Computed values

With r2SCAN meta-GGA, we obtain for ThCr2Si2-type BaRh₂As₂ a formation energy of -0.94 eV per atom.